DFT results

[TASK on r²SCAN geometries] Hf_Zn-doped MgZnO2 (Pmc2_1, 3.12% of Zn sites, 6.6×10^20 cm^-3), ordered-alloy model without spin-orbit coupling, periodic arrangement of neutral dopant atoms, undoped bulk r2SCAN cell dimensions (remark: not checked against measurements): Ev(doped) − Ev(undoped) for the lowest sublevel of the split edge = -0.032 eV, spectral weight of the lowest VBM-derived level = 26 %, doping-induced shift of the second-lowest sublevel of the split valence band edge = 0.037 eV, spectral weight of the second-lowest sublevel of the split valence band edge = 50 %
[DFT-r2SCAN] amorphous GaZnO_x (Ga/Zn = 2/1), O atom (bonded to 2 Ga and 2 Zn; 3.08 Å from the defect) at an O vacancy with one H 3.6 Å away (charge -1; as H on metal; the missing O was bonded to 2 Ga and 1 Zn; the metals nearest to the vacant site are Ga at 1.5 Å, Ga at 1.6 Å, Zn at 2.1 Å, Ga at 3.2 Å and Ga at 3.2 Å) (remark: not checked against measurements; a learned potential made the glass; metals trap two of the electrons; includes a lasting rearrangement of the glass; without the cell's charged background, about 0.2 eV higher per unit of positive charge; with the core hole its sign may differ): initial-state O 1s core-level shift (CLS) from the mean O binding energy in the defect-free film = 0.76 eV, ΔEB(O 1s, initial state) with respect to the same site in the defect-free cell = -0.26 eV
[r²SCAN+rVV10] α-cristobalite SiO2(101) with 4.9 single silanols per nm², reaction Ga-O-H* + ZrCl4 → Ga-O-ZrCl3* + HCl (next cycle's ligand exchange; following O-H* + GaMe3 → O-GaMe2* + CH4 and then O-GaMe2* + H2O → O-GaMe(OH)* + CH4 and then O-GaMe(OH)* + H2O → O-Ga(OH)2* + CH4; the grafted Ga is bonded to one O and one OH of the surface), 1.63 nm² cell (remark: the starting surface has a lower form): d_Zr–O (newly formed bond, final state) = 1.90 Å
[r²SCAN + one-dimensional multiphonon theory with HSE06 coupling] diamond cubic Si, C-Al pair (C(i)–Al(Si)), total spin moment of 0 μB in the +1 charge state and 1 μB in the 0 charge state, with a metastable structure in the 0 charge state (remark: it has rearranged away from the named sites; the same atoms are lower as another defect; other routes probably dominate; such values missed their lab check badly, and real capture can be far faster): σp(T = 300 K) for direct multiphonon capture of a hole at a defect of charge 0 = 5.4e-19 cm²
[DFT-r2SCAN] diamond-cubic Ge (Fd-3m), Sb on Ge's site next to a vacancy of Ge, at the measured lattice, charge -3, atom: Ge with 4 Ge at 2.49 to 3.20 Å, 2.0 Å from the defect: net Bader charge on Ge in the ground state = 0.05 e, change in Ge Bader charge relative to the perfect crystal = 0.05 e
[DFT-r2SCAN] amorphous indium gallium oxide (1:1 In:Ga) with one O replaced by F, first shell of the O site before the defect is introduced: Ga at 1.83 Å, In at 2.09 and 2.10 Å (remark: a learned potential made the glass; not checked against measurements; one site in one model; one of its charges may have a lower form; in a larger cell the conduction band may take its electrons; the ion has left its site, so it's more like an interstitial near a neutral vacancy; includes a lasting rearrangement of the glass): transition level ε(−/+) measured down from the CBM = -1.03 eV
[r²SCAN on r²SCAN+rVV10 geometries] 2H-MoTe2:Ru (P63/mmc, [Ru] = 5.4×10²⁰ cm⁻³, 4.17% of Mo sites), bulk layered crystal, periodic neutral dopants, undoped r2SCAN+rVV10 lattice, site symmetry mm2, no SOC (remark: not checked against measurements; another form is close in energy, and other methods may prefer it): energy of the K conduction-band valley above the conduction-band minimum (undoped host) = 0.139 eV, doping-induced change in the K conduction-valley energy relative to the CBM = -0.018 eV, depth of the valence valley at K below the valence band edge in the undoped host = 0.071 eV, change in the K-point valence valley depth below the VBM due to doping = -0.004 eV
[RPBE on rescaled r²SCAN geometries] orthorhombic Ni1 Si1 (Pnma), oxygen trapped by the nickel vacancy, O coordinated by 3 Si, vacancy formation energy included, O referenced to O2 gas and removed Ni to elemental Ni (remark: not checked against measurements): heat of solution without zero-point correction = 0.27 eV, dissolution energy with r2SCAN zero-point correction = 0.32 eV
[PBEsol on HSE06 geometries] monoclinic ZrO2 (P21/c), Os substituting for Zr (Os(Zr)), charge -3, spin 1/2, about C1 symmetry, nucleus: O with 1 Os at 2.08 Å and 3 Zr at 2.11 to 2.23 Å, 2.08 Å from the atom with the most spin (remark: this charge is never the stable one): ¹⁷O hyperfine coupling (Axx + Ayy + Azz)/3 = -0.23 MHz, uniaxial hyperfine constant b of the oxygen-17 nucleus (A∥ = a + 2b) = -3.20 MHz, ¹⁷O quadrupolar coupling constant CQ = -3.23 MHz, site spin magnetisation (Voronoi-cell integration) = 0.018 electrons
[r²SCAN+rVV10] ZrCl4 on a c(2×2)-Cl/Cu(100) surface with half a monolayer of Cl in the fourfold hollows, molecularly adsorbed at 0.99 per nm²: adsorbate charge state from Bader charge analysis (net charge, electron gain negative) = 0.00 e, Δφ upon adsorption = 0.23 eV
[DFT-HSE06] an N vacancy near the interface of SiO2 on Si3N4 (model 2), 6.3 Å into the amorphous Si3N4 from interface 2, at a site bonded to 3 Si (remark: one site in one model; the defect moves or rebonds away from this site): M_tot (spin) for charge state -2 = 1 μB, closest Si–Si distance across the vacancy at charge -2 = 3.17 Å, maximum Hirshfeld spin moment on a single atom (Si), charge state -2 = 0.52 μB
[DFT-PBEsol] hexagonal N1 Ta1 (P-62m), ε polymorph, slip plane (11-20), shear direction [0001], all other stresses zero: true shear stress at a shear strain of 19.2% = 26.5 GPa, true shear stress at a shear strain of 21% = 25.1 GPa
[transition-state theory on rev-vdW-DF2//r²SCAN+rVV10] clean GaP(110) surface, etch step NF3(g) → F (on 1 Ga) + NF2 (on 1 P) (NF3 breaking its N-F bond), 1.25 nm² slab cell (remark: not checked against measurements): log10 of the reaction rate per free site (s⁻¹) from the gas at 1 Torr and 25 °C = 2.5, log10 of the reaction rate per free site (s⁻¹) from the gas at 1 Torr and 250 °C = 2.5, log10 of the reaction rate per free site (s⁻¹) from the gas at 1 Torr and 600 °C = 2.7, base-10 logarithm of the forward rate constant in s⁻¹ at 25 °C, with the adsorbed state as the initial state = 11.2
[ωB97M-V/SMD//B3LYP-D4] solution-phase oxidation by ClO⁻ of the Ge–Si linkage in GeH2(OH)–SiH3 (a cluster mimicking SiGe, with water as solvent), 3 more waters included explicitly, 1 mol dm⁻³ etchant, oxidation proceeds stepwise (remark: this method missed its lab check; only the oxidant's O transfer was searched, and its Cl transfer may be much faster; ωB97M-V's barriers for Ge and SiGe are far above those from measured etch rates): effective activation Gibbs energy at 25 °C (maximum rise above the lowest preceding minimum, reactants included) = 45.5 kJ/mol, log10 k (Eyring, per bond, k in s⁻¹, 25 °C, 1 M etchant) = 4.8, log k2 (Eyring, per bond, k2 in M⁻¹ s⁻¹, 25 °C, infinite dilution) = 4.8
[rev-vdW-DF2] hydroxylated (001) surface of monoclinic HfO2 with 7.6 bridging OH groups per nm², band of the O-H stretch of OH bonded to two Hf (the higher in wavenumber of 2 such; one mode per cell) at the reacting site after the step O-H* + O-MoO2Cl* → (O)2MoO2* + HCl (earlier: MoO2Cl2 binds at O-H and loses Cl as HCl), 1.1 nm² per periodic cell (remark: such values missed their lab check in r2SCAN+rVV10; the product may have lower forms): ν̃_harm = 3720 cm-1
[r²SCAN+rVV10] clean α-Al2O3(0001) surface, Br atom (bonded to Ti, and to Al of the surface; Br-Ti 2.77 Å, Br-surface Al 2.39 Å; one of 2 alike) of intact adsorbed TiBr4, adsorbed at an areal density of 0.73/nm² (remark: partly dissociated, with a bond stretched by over 18%): z − z(top heavy atom of the adsorbate-free surface) = 2.5 Å
[DFT-r2SCAN] amorphous InZnO_x (In/Zn = 5/1), O atom (bonded to 3 In and 1 Zn; 2.63 Å from the defect) at an O vacancy holding two H (charge +2; as one H on metal and a hydroxyl; the missing O was bonded to 2 In and 1 Zn; nearest metals Zn at 1.9 Å, In at 2.3 Å, In at 2.5 Å, Zn at 2.7 Å and In at 3.4 Å) (remark: such values missed their lab check; a learned potential made the glass): ¹⁷O NMR quadrupolar coupling parameter C_Q = 0.94 MHz, electric field gradient asymmetry parameter = 0.88
[DFT-HSE06] wurtzite Zn0.67Mg0.33O:Sc with 12.5% cation-site substitution and 6.25% of cation sites vacant for charge compensation, no applied stress, one SQS realization with cell contents Zn23Mg16Sc6O48 (remark: the same calculation in r2SCAN+rVV10 missed its lab check): ordinary component of the high-frequency dielectric tensor, E ⊥ c = 3.24, high-frequency dielectric constant parallel to the c axis = 3.29
[harmonic transition-state theory on RPBE//rev-vdW-DF2] CH2CCH2(ads) → CH2CCH(ads) + H(ads) on the Co(0001) surface (remark: the program warned about an electronic state; the saddle is mainly another motion than the bond's breaking): log10(k1/s⁻¹), forward step, T = 200 °C = 10.3, log10(k1/s⁻¹), forward step, T = 300 °C = 10.7, log10(k1/s⁻¹), forward step, T = 400 °C = 11.0
[PBEsol (partly with r²SCAN force constants) + T-matrix and Boltzmann transport] 4H-SiC (P63mc), Zn interstitial defect (Zn(i)), 4H phase, neutral defects at a density of 1×10^20 cm^-3 (remark: the same calculation in r2SCAN missed its lab check; from a small supercell, whose images affect the defect strongly): mean phonon-defect scattering rate τ⁻¹ at 2 THz from the force-constant perturbation VK alone = 0.12 ns⁻¹, mean phonon-defect scattering rate τ⁻¹ at 3 THz from the force-constant perturbation VK alone = 0.67 ns⁻¹, mean phonon-defect scattering rate τ⁻¹ at 4 THz from the force-constant perturbation VK alone = 2.7 ns⁻¹, mean phonon-defect scattering rate τ⁻¹ at 6 THz from the force-constant perturbation VK alone = 34 ns⁻¹, mean phonon-defect scattering rate τ⁻¹ at 8 THz from the force-constant perturbation VK alone = 140 ns⁻¹, mean phonon-defect scattering rate τ⁻¹ at 12 THz from the force-constant perturbation VK alone = 130 ns⁻¹
[rev-vdW-DF2] substitutional Nb at the Si site 1.9 Å below the Co/Si-terminated CoSi2(110) surface: Δz of Nb from the topmost clean-surface atoms (positive outward) = -1.78 Å, Nb offset from the lattice site = 0.09 Å, Nb–Co NN distance = 2.33 Å, Nb–Si NN distance = 2.70 Å, AIM atomic charge q_Nb = 1.14 e, Δr_max (host atoms) = 0.19 Å
[ωB97M-V with measured sublimation enthalpies] the reaction MoO2F2(g) + 1/3 CH3CH(CH3)OH(g) → Mo(s) + CO2(g) + 1/3 H2O(g) + 2 HF(g) (remark: this method missed its lab check): enthalpy of reaction at 298 K = -0.04 eV
[rev-vdW-DF2] the reaction Zr(C2H5)Br3* → ZrBr3* + C2H5* on Al-terminated D023-ZrAl3(110) (remark: this method missed its lab check): intrinsic activation energy of the surface step, from the adsorbed reactant = 0.56 eV
[DFT-r2SCAN] a-In–Ga–Zn–O with cation ratio In:Ga:Zn = 1:3:6, O atom (bonded to 2 In and 1 Zn; 2.59 Å from the defect) at an O vacancy with one H 2.4 Å away (charge -1; as H on metal; the missing O was bonded to 2 In, 1 Ga and 1 Zn; the metals nearest to the vacant site are In at 1.7 Å, Ga at 1.9 Å, Zn at 2.3 Å, In at 2.6 Å and Zn at 3.4 Å) (remark: such values missed their lab check; a learned potential made the glass; it may ionize in a larger cell; metals trap two of the electrons, and in HSE06 such forms are almost never as stable as charge +1): ¹⁷O NMR quadrupolar coupling parameter C_Q = 4.17 MHz, electric field gradient asymmetry parameter = 0.65
[TASK on r²SCAN geometries] GaAlAs2 (P-4m2) with Zn on 6.25% of the Al sites (6.8×10²⁰ cm⁻³), ordered alloy, periodic array of neutral dopants, at the undoped r2SCAN lattice, no spin-orbit coupling (remark: the same calculation in HSE06 missed its lab check): Drude effective mass for an equal density of holes in the rigid bands of the undoped host = 0.479 mₑ, bare plasma energy for the same number of holes in the rigid bands of the undoped host = 1.40 eV
[rev-vdW-DF2] Zn_Zr defect 1.1 Å beneath the Si-terminated (021) surface of ZrSi2, cell axes ordered c < a < b, Zn displaced from the lattice site after relaxation (remark: this method missed its lab check on pure metals): E_f(Zn_Zr) with respect to solid Zn and Zr = 2.81 eV, energy of the impurity at this site relative to the same kind of site 4.6 Å deep (negative means more stable here) = -1.20 eV
[harmonic transition-state theory on rev-vdW-DF2] the reaction HI* → H* + I* on Ir(111) precovered with 2.9 PF3 per nm², 1.03 nm² cell (remark: this method missed its lab check on clean surfaces' barriers; any barrier to entering the layer is left out; the saddle is mainly another motion than the bond's breaking): log10 γ (reaction probability per gas-phase collision with the surface, no blocking by the layer, 300 °C) = 0.0
[harmonic transition-state theory on optB88-vdW//rev-vdW-DF2] the reaction Al(CH3CH(CH2)CH3)Cl2* → AlCl2* + CH3CH(CH2)CH3* on Al-terminated NiAl(100) (remark: the same calculation in rev-vdW-DF2 missed its lab check on barriers; the barrier may be far too high, as the top wasn't joined to the reactant; no saddle, as the path falls straight to the products): log10(k1/s⁻¹), forward step, T = 200 °C = 6.7, log10(k1/s⁻¹), forward step, T = 300 °C = 7.7, log10(k1/s⁻¹), forward step, T = 400 °C = 8.5, log10 of the reverse rate constant in s⁻¹ at 300 °C, per site at unit coverages = 7.9, log10 of the reactive sticking coefficient at 300 °C = 0.0
[DFT-r2SCAN] cubic ordered Ga0.875Al0.125As (F-43m), Ir substituting for Al (Ir(Al)), ordered alloy (remark: this charge state isn't settled): closest iridium–arsenic distance, charge state -1 = 2.37 Å, Ir displacement from the ideal lattice site, charge state -1 = 0.13 Å
[RPBE on rescaled r²SCAN geometries] cubic Os1 Si1 (Pm-3m), unsupported (110) film with a thickness of 0.21 nm, made, 1 monolayer: density of states at the Fermi level = 1.09 states/(eV atom)
[r²SCAN+rVV10] pristine Ni(111) surface, reaction AlMe3 → AlMe2* + Me* (dissociative adsorption), in-plane supercell area 0.83 nm²: net Bader charge of the reacting Ni atom at the saddle point = -0.12 e, net Bader charge of the reacting Al atom at the saddle point = 2.28 e, net Bader charge of the reacting C atom at the saddle point = -0.49 e
[r²SCAN + T-matrix and Boltzmann transport] ZnInGaO4 (R3m), Sr on In's site, ordered model, charge -1, no free-carrier scattering, 1e20 defects/cm³ (remark: this method missed its lab check on dopants that give free carriers; the defect's scattering is probably a little low; the real, disordered material conducts heat much less well): 300 K lattice thermal conductivity k⊥c = 25.5 W/mK, phonon thermal conductivity parallel to the c-axis at T = 300 K = 16.4 W/mK